Calculated properties

Compound & Space group & Theory & Result \\
\hline
ZrMgY₂O₆ & No. 14 & r²SCAN & electron DOS mass mde 1.4 m_0; effective density of states in the conduction band at 300 K 4.2e+19 cm⁻³; splitting between the lowest and second-lowest conduction bands 0.19 eV; hole effective mass 2.7 m_0; density of states effective mass of holes 3.9 m_0; valence band effective density of states Nv at 300 K 1.9e+20 cm⁻³ \\
K₂GeTe₃O₁₂ & No. 166 & r²SCAN & electron DOS mass mde 0.30 m_0; effective density of states in the conduction band at 300 K 4.1e+18 cm⁻³; splitting between the lowest and second-lowest conduction bands 4.02 eV; hole effective mass 3.2 m_0; density of states effective mass of holes 7.9 m_0; valence band effective density of states Nv at 300 K 5.6e+20 cm⁻³ \\
VNaTeO₆ & No. 163 & r²SCAN & electron DOS mass mde 2.6 m_0; effective density of states in the conduction band at 300 K 1.1e+20 cm⁻³; splitting between the lowest and second-lowest conduction bands 0.00 eV; hole effective mass 5.2 m_0; density of states effective mass of holes 16 m_0; valence band effective density of states Nv at 300 K 1.7e+21 cm⁻³ \\
ScH₂Cl₃ & No. 194 & r2SCAN+rVV10 & electron DOS mass mde 1.7 m_0; effective density of states in the conduction band at 300 K 5.5e+19 cm⁻³; splitting between the lowest and second-lowest conduction bands 1.11 eV; hole effective mass 2.4 m_0; density of states effective mass of holes 2.3 m_0; valence band effective density of states Nv at 300 K 8.7e+19 cm⁻³ \\
MnMgO₃ & No. 148 & r2SCAN+U & electron DOS mass mde 7.8 m_0; effective density of states in the conduction band at 300 K 5.5e+20 cm⁻³; energy of the next same-spin conduction band above the lowest conduction band 0.07 eV; opposite-spin CB edge relative to the overall CB minimum 0.66 eV; hole effective mass 3.6 m_0; density of states effective mass of holes 7.4 m_0 \\
Li2SrGeS4 & I-42m & r²SCAN & electron DOS mass mde 0.45 m_0; effective density of states in the conduction band at 300 K 7.7e+18 cm⁻³; splitting between the lowest and second-lowest conduction bands 2.08 eV; hole effective mass 0.93 m_0; density of states effective mass of holes 0.91 m_0; valence band effective density of states Nv at 300 K 2.2e+19 cm⁻³ \\
Rb2AcNpO6 & Fm-3m & r²SCAN & electron DOS mass mde 47 m_0; effective density of states in the conduction band at 300 K 8.2e+21 cm⁻³; splitting between the lowest and second-lowest conduction bands 0.84 eV; hole effective mass 1.3 m_0; density of states effective mass of holes 3.1 m_0; valence band effective density of states Nv at 300 K 1.4e+20 cm⁻³ \\
MoAl₂Ba₃O₈ & No. 164 & r2SCAN+U & electron DOS mass mde 6.3 m_0; effective density of states in the conduction band at 300 K 3.9e+20 cm⁻³; energy of the next same-spin conduction band above the lowest conduction band 1.05 eV; hole effective mass 5.3 m_0; density of states effective mass of holes 8.3 m_0; valence band effective density of states Nv at 300 K 6e+20 cm⁻³ \\
V₂BaTeO₈ & No. 14 & r²SCAN & electron DOS mass mde 20 m_0; effective density of states in the conduction band at 300 K 2.2e+21 cm⁻³; splitting between the lowest and second-lowest conduction bands 0.00 eV; hole effective mass 1.5 m_0; density of states effective mass of holes 1.4 m_0; valence band effective density of states Nv at 300 K 4.4e+19 cm⁻³ \\
perovskite NaSbO3 & Pnma & r²SCAN & electron DOS mass mde 0.48 m_0; effective density of states in the conduction band at 300 K 8.4e+18 cm⁻³; splitting between the lowest and second-lowest conduction bands 2.56 eV; hole effective mass 4.0 m_0; density of states effective mass of holes 7.0 m_0; valence band effective density of states Nv at 300 K 4.6e+20 cm⁻³ \\
RbGeNbS₅ & No. 2 & r2SCAN+rVV10 & electron DOS mass mde 1.5 m_0; effective density of states in the conduction band at 300 K 4.4e+19 cm⁻³; splitting between the lowest and second-lowest conduction bands 0.74 eV; hole effective mass 2.1 m_0; density of states effective mass of holes 6.1 m_0; valence band effective density of states Nv at 300 K 3.8e+20 cm⁻³ \\
CaCs₃F₇ & No. 8 & r²SCAN & electron DOS mass mde 19 m_0; effective density of states in the conduction band at 300 K 2.1e+21 cm⁻³; energy of the next same-spin conduction band above the lowest conduction band 0.00 eV; hole effective mass 31 m_0; density of states effective mass of holes 25 m_0; valence band effective density of states Nv at 300 K 3.1e+21 cm⁻³ \\
TlNaK₂As₂ & No. 72 & r2SCAN+rVV10 & electron DOS mass mde 0.88 m_0; effective density of states in the conduction band at 300 K 2.1e+19 cm⁻³; splitting between the lowest and second-lowest conduction bands 0.17 eV; hole effective mass 0.92 m_0; density of states effective mass of holes 2.2 m_0; valence band effective density of states Nv at 300 K 7.9e+19 cm⁻³ \\
ScHgCsCl₆ & No. 149 & r2SCAN+rVV10 & electron DOS mass mde 1.5 m_0; effective density of states in the conduction band at 300 K 4.4e+19 cm⁻³; splitting between the lowest and second-lowest conduction bands 0.99 eV; hole effective mass 8.5 m_0; density of states effective mass of holes 15 m_0; valence band effective density of states Nv at 300 K 1.4e+21 cm⁻³ \\
CuZnS₂O₈ & No. 12 & r²SCAN & electron DOS mass mde 12 m_0; effective density of states in the conduction band at 300 K 1e+21 cm⁻³; energy of the next same-spin conduction band above the lowest conduction band 3.39 eV; hole effective mass 2.6 m_0; density of states effective mass of holes 2.4 m_0; valence band effective density of states Nv at 300 K 9.6e+19 cm⁻³ \\
SbPO4 & Pnma & r2SCAN+rVV10 & electron DOS mass mde 3.0 m_0; effective density of states in the conduction band at 300 K 1.3e+20 cm⁻³; splitting between the lowest and second-lowest conduction bands 0.00 eV; hole effective mass 0.86 m_0; density of states effective mass of holes 2.1 m_0; valence band effective density of states Nv at 300 K 7.6e+19 cm⁻³ \\